Computed values

| Formula | Symmetry | experimental value | Method | Result |
|---|---|---|---|---|
| monoclinic Ba2AlH7 (barium aluminum hydride) | C2/c, no. 15 | - | HSE06 | calculated minimum direct band gap 4.17 eV; calculated band gap including spin-orbit coupling 4.00 eV |
| triclinic Tl2HgIn2Cl6 (thallium mercury indium chloride) | P-1, no. 2 | - | r²SCAN+rVV10 | calculated minimum direct band gap 2.05 eV; calculated band gap including spin-orbit coupling 1.91 eV |
| monoclinic C10H11ClO4S | P21, no. 4 | - | r²SCAN+rVV10 | calculated minimum direct band gap 4.21 eV |
| monoclinic LiOsO2F2 | P21/c, no. 14 | - | HSE06 | calculated minimum direct band gap 2.07 eV |
| cubic Rb2LiAgF6 (rubidium lithium silver fluoride) | Fm-3m, no. 225 | - | HSE06 | calculated minimum direct band gap 2.77 eV |
| CaScIO6 | P-31c | - | HSE06 | calculated minimum direct band gap 4.86 eV; calculated band gap including spin-orbit coupling 4.77 eV; calculated direct band gap with SOC 4.86 eV |
| monoclinic C10H18N2S2 | C2/c, no. 15 | - | HSE06 | calculated minimum direct band gap 2.70 eV; calculated band gap including spin-orbit coupling 2.67 eV |
| monoclinic InTa3O9 (indium tantalum oxide) | P21/m, no. 11 | - | GW (G0W0 from r²SCAN) | calculated minimum direct band gap 4.77 eV; quasi-particle pole strength at the valence band top 0.75; quasiparticle weight at the conduction band minimum 0.81; calculated band gap including spin-orbit coupling 4.68 eV; calculated direct band gap with SOC 4.75 eV |
| monoclinic Ba2SiO2S2 | P21/m, no. 11 | - | HSE06 | calculated minimum direct band gap 4.33 eV; calculated band gap including spin-orbit coupling 4.33 eV |
| monoclinic Tl2UCl6 (thallium uranium chloride) | P21/c, no. 14 | - | HSE06 | calculated minimum direct band gap 3.27 eV |
| orthorhombic magnesium oxide | Ibam, no. 72 | MgO (Fm-3m): band gap 7.6 eV; MgO (rock-salt, Fm-3m): band gap 7.8 eV (approximate) | HSE06 | calculated minimum direct band gap 4.75 eV; calculated band gap including spin-orbit coupling 4.75 eV |
| cubic Fr2NaAmF6 (francium sodium americium fluoride) | Fm-3m, no. 225 | - | HSE06 | calculated minimum direct band gap 3.65 eV |
| NaZnMoO4(OH) | Pnma | - | HSE06 | calculated minimum direct band gap 4.92 eV; calculated band gap including spin-orbit coupling 4.71 eV |
| rhombohedral Ag6AlF12 (silver aluminum fluoride) | R-3, no. 148 | - | HSE06 | calculated minimum direct band gap 0.12 eV |
| trigonal Na2Sn(PO4)2 | P-3, no. 147 | - | HSE06 | calculated minimum direct band gap 5.98 eV; calculated band gap including spin-orbit coupling 5.82 eV; calculated direct band gap with SOC 5.98 eV |
| rhombohedral Lu2CBr2 | R-3m, no. 166 | - | HSE06 | calculated minimum direct band gap 1.82 eV; calculated band gap including spin-orbit coupling 1.55 eV |
| ZnNiF4 | C2/c | - | HSE06 | calculated minimum direct band gap 5.82 eV |
| orthorhombic TlPaWO6 (thallium protactinium tungsten oxide) | Imma, no. 74 | - | HSE06 | calculated minimum direct band gap 3.45 eV; calculated band gap including spin-orbit coupling 3.25 eV; calculated direct band gap with SOC 3.35 eV |
| triclinic C14H20CoN18S2 | P-1, no. 2 | - | HSE06 | calculated minimum direct band gap 3.74 eV |
| orthorhombic Ba2PdS3 (barium palladium sulfide) | Immm, no. 71 | - | HSE06 | calculated minimum direct band gap 0.66 eV; calculated band gap including spin-orbit coupling 0.41 eV; calculated direct band gap with SOC 0.66 eV |
| triclinic GaAtBr | P1, no. 1 | - | HSE06 | calculated minimum direct band gap 2.47 eV; calculated band gap including spin-orbit coupling 1.76 eV; calculated direct band gap with SOC 1.76 eV |
| KTl2Sc3F12 | R-3m | - | r²SCAN | calculated minimum direct band gap 5.66 eV; calculated band gap including spin-orbit coupling 5.59 eV |
| monoclinic Cs2NpF7 (cesium neptunium fluoride) | C2/c, no. 15 | - | r²SCAN+U | calculated minimum direct band gap 1.65 eV; calculated band gap including spin-orbit coupling 1.41 eV |
| Ag2SnF8 | C2/m | - | r²SCAN | calculated minimum direct band gap 0.95 eV; calculated band gap including spin-orbit coupling 0.80 eV |